DFT results

ZrCo6Ge6 in P6/mmm, -1.6% biaxial strain in the (11-20) plane by PET-OMAD-S (machine-learned potential) => strain energy per atom 8.332 meV atom⁻¹, average in-plane stress (tensile positive) -6.725 GPa